Simulation summary

4H-SiC, H_i–N_C, 4H polytype, charge +1, spin 1/2, on the quasi-cubic site of C, about Cs symmetry, nucleus: H with 3 Si at 1.92 to 2.00 Å and 3 C at 2.06 to 2.12 Å, part of the defect and with the most spin; HSE (remark: this charge is never the stable one); isotropic ¹H hyperfine coupling a 1002 MHz; axial ¹H hyperfine coupling b (A∥ = a + 2b) 2.55 MHz; net spin on the atom (in its Voronoi cell) 0.462 electrons; net s spin on the atom (in its PAW sphere) 0.261 electrons; net p spin on the atom (in its PAW sphere) 0.002 electrons
HfO2 (space group Pca21), interstitial H next to interstitial H, charge +1, spin 1/2, about C1 symmetry, nucleus: H with 1 O at 0.97 Å and 2 Hf at 2.44 to 2.45 Å, part of the defect, 2.9 Å from the atom with the most spin; HSE (remark: this charge is never the stable one; the electron may be partly the host's own); isotropic ¹H hyperfine coupling a -0.02 MHz; axial ¹H hyperfine coupling b (A∥ = a + 2b) 2.05 MHz; net spin on the atom (in its Voronoi cell) 0.003 electrons
baddeleyite (ZrO2), H_i–N_O, charge +1, spin 1/2, on the O site with 3 Zr at a mean 2.09 Å, about C1 symmetry, nucleus: H with 1 N at 1.03 Å and 2 Zr at 2.38 to 2.45 Å, part of the defect, 1.03 Å from the atom with the most spin; r²SCAN on HSE06 geometries (remark: this charge is never the stable one); isotropic ¹H hyperfine coupling a -46.0 MHz; axial ¹H hyperfine coupling b (A∥ = a + 2b) 25.6 MHz; net spin on the atom (in its Voronoi cell) 0.039 electrons
alpha-quartz SiO2 (space group P3221), H_i–Ga_Si, charge -1, spin 1/2, about C1 symmetry, nucleus: H with 1 O at 0.98 Å, part of the defect, 2.51 Å from the atom with the most spin; r²SCAN on HSE06 geometries (remark: this charge is never the stable one); isotropic ¹H hyperfine coupling a 0.17 MHz; axial ¹H hyperfine coupling b (A∥ = a + 2b) 1.78 MHz; net spin on the atom (in its Voronoi cell) 0.003 electrons
β-Si3N4, H_i–Ti_Si, charge 0, spin 1/2, about Cs symmetry, nucleus: H with 1 N at 1.03 Å and 1 Ti at 2.32 Å, part of the defect, 2.32 Å from the atom with the most spin; PBEsol on HSE06 geometries; isotropic ¹H hyperfine coupling a 4.28 MHz; axial ¹H hyperfine coupling b (A∥ = a + 2b) 5.51 MHz; net spin on the atom (in its Voronoi cell) 0.016 electrons
diamond cubic Si, H_i–V_Si, charge -1, spin 1, about C3v symmetry, nucleus: H with 1 Si at 1.48 Å, part of the defect, 2.72 Å from the atom with the most spin; PBEsol on HSE06 geometries (remark: the ground state is unsure); isotropic ¹H hyperfine coupling a -1.30 MHz; axial ¹H hyperfine coupling b (A∥ = a + 2b) 0.46 MHz; net spin on the atom (in its Voronoi cell) 0.072 electrons
alpha-Al2O3, H_i–F_O, charge -1, spin 1/2, about C1 symmetry, nucleus: H with 1 Al at 1.58 Å, part of the defect, 2.17 Å from the atom with the most spin; PBEsol on HSE06 geometries (remark: this charge is never the stable one); isotropic ¹H hyperfine coupling a 72.9 MHz; axial ¹H hyperfine coupling b (A∥ = a + 2b) 12.0 MHz; net spin on the atom (in its Voronoi cell) 0.137 electrons
sinoite (Si2N2O), H_i–C_N, charge -1, spin 1/2, about C1 symmetry, nucleus: H with 1 C at 1.76 Å and 1 Si at 1.80 Å, part of the defect and with the most spin; HSE (remark: this charge is never the stable one); isotropic ¹H hyperfine coupling a 564 MHz; axial ¹H hyperfine coupling b (A∥ = a + 2b) 12.7 MHz; net spin on the atom (in its Voronoi cell) 0.357 electrons; net s spin on the atom (in its PAW sphere) 0.148 electrons; net p spin on the atom (in its PAW sphere) 0.006 electrons